With RPBE//rev-vdW-DF2, we obtain for the reaction Ti(N(CH<sub>3</sub>)<sub>2</sub>)* → Ti* + N(CH<sub>3</sub>)<sub>2</sub>* on Si/Ti-terminated Ti<sub>5</sub>Si<sub>3</sub>(0001) (remark: the program warned about an electronic state; its magnetic state may differ from rev-vdW-DF2's) an energy barrier for the surface reaction from the adsorbed initial state of 0.55 eV.

Calculations on SiClCH₃* → CH₃* + SiCl* over the Si-terminated (011) facet of PtSi (b < a < c) with optB88-vdW//rev-vdW-DF2 (remark: the same calculation in rev-vdW-DF2 missed its lab check) yield an energy barrier for the surface reaction from the adsorbed initial state of 1.24 eV.

With optB88-vdW//rev-vdW-DF2, we obtain for the elementary step CH<sub>3</sub>C(C)C(C)CH<sub>2</sub>* + * → CH<sub>2</sub>C(C)C(C)CH<sub>2</sub>* + H* on Ru(10-15) (remark: the same calculation in rev-vdW-DF2 missed its lab check) an energy barrier for the surface reaction from the adsorbed initial state of 0.86 eV.

Calculations on the surface reaction CNH_ads → CN_ads + H_ads on HfN(100), Hf/N termination with RPBE//rev-vdW-DF2 (remark: the program warned about an electronic state) yield an energy barrier for the surface reaction from the adsorbed initial state of 0.78 eV.

Calculations on the reaction Si(CH3)2(OC(CF3)(CHC(CF3)(O)))* → hfac* + Si(CH3)2* on Ir(111) (hfac: hexafluoroacetylacetonate) with rev-vdW-DF2 (remark: this method missed its lab check) yield an energy barrier for the surface reaction from the adsorbed initial state of 0.68 eV.

With RPBE//rev-vdW-DF2, we obtain for dissociation of adsorbed SiBr<sub>3</sub>I into SiBr<sub>2</sub>I* and Br* on Si-terminated NbSi<sub>2</sub>(10-12) (remark: only an estimate, as no saddle converged; the reactant is unbound in this method, so this means little) an energy barrier for the surface reaction from the adsorbed initial state of 0.50 eV.

With r2SCAN+rVV10//rev-vdW-DF2, we obtain for the elementary step Ti(HBr)(NH<sub>2</sub>)Br<sub>3</sub>* → Ti(NH<sub>2</sub>)Br<sub>3</sub>* + HBr* on TiN(100) with mixed N/Ti termination (remark: the same calculation in rev-vdW-DF2 missed its lab check; a bond is so stretched that an adsorbate may be little more than its pieces; freeing the products takes more than this barrier; only an estimate, as no saddle converged; a reactant or product has no intact minimum) an energy barrier for the surface reaction from the adsorbed initial state of 0.08 eV.

With optB88-vdW//rev-vdW-DF2, we obtain for the dissociation of adsorbed Ta(CH<sub>3</sub>)<sub>3</sub>(NH<sub>3</sub>)Cl<sub>2</sub> to adsorbed Ta(CH<sub>3</sub>)<sub>3</sub>Cl<sub>2</sub> and NH<sub>3</sub> on N-terminated ε-TaN(10-11) (remark: the same calculation in rev-vdW-DF2 missed its lab check; the barrier may be far too high, as the path may not begin at the reactant's lowest pose) an energy barrier for the surface reaction from the adsorbed initial state of 1.01 eV.

Calculations on cyclo[CH(O)CHCHCHCH]* → cyclo[CCHCH(O)CHCH]* + H* on Mo(321) with r2SCAN+rVV10//rev-vdW-DF2 (remark: the same calculation in rev-vdW-DF2 missed its lab check) yield an energy barrier for the surface reaction from the adsorbed initial state of 0.87 eV.

Calculations on dissociation of adsorbed CN into adsorbed C and N atoms on the Al/Co-terminated CoAl(110) surface with rev-vdW-DF2 (remark: this method missed its lab check) yield an energy barrier for the surface reaction from the adsorbed initial state of 1.96 eV.

Calculations on the reaction Al(Cp)* → Al* + (Cp)* on Al-terminated θ-CuAl2(001) precovered with 10.9 Al per nm² (periodic surface cell of 1.46 square nanometres) with rev-vdW-DF2 (remark: this method missed its lab check on clean surfaces' barriers; the surface itself rearranges) yield an energy barrier for the surface reaction from the adsorbed initial state of 0.59 eV.

Calculations on the reaction MoNF* → MoF* + N* on Mo/N-terminated β-Mo2N(001) with optB88-vdW//rev-vdW-DF2 (remark: the same calculation in rev-vdW-DF2 missed its lab check; the surface itself rearranges) yield an energy barrier for the surface reaction from the adsorbed initial state of 0.95 eV.

Calculations on the elementary step AlH(CH<sub>3</sub>)<sub>2</sub>F* → AlH(CH<sub>3</sub>)F* + CH<sub>3</sub>* on IrAl(110) with mixed Al/Ir termination with rev-vdW-DF2 (remark: this method missed its lab check; a bond is so stretched that an adsorbate may be little more than its pieces) yield an energy barrier for the surface reaction from the adsorbed initial state of 0.22 eV.

Calculations on dissociation of adsorbed AlH<sub>3</sub>Cl into AlH<sub>2</sub>Cl* and H* on Al-terminated RuAl(100) with optB88-vdW//rev-vdW-DF2 (remark: the same calculation in rev-vdW-DF2 missed its lab check) yield an energy barrier for the surface reaction from the adsorbed initial state of 0.97 eV.

Calculations on the MoSi<sub>2</sub>(10-11) surface reaction CH<sub>3</sub>Cl* → CH<sub>3</sub>* + Cl* (hexagonal crystal structure, Si-terminated slab) with RPBE//rev-vdW-DF2 (remark: the reactant is unbound in this method, so this means little) yield an energy barrier for the surface reaction from the adsorbed initial state of 1.20 eV.

Calculations on the dissociation step *CH<sub>2</sub>C → *CH<sub>2</sub> + *C on the Si-terminated (10-12) facet of TaSi<sub>2</sub> with rev-vdW-DF2 (remark: this method missed its lab check) yield an energy barrier for the surface reaction from the adsorbed initial state of 1.12 eV.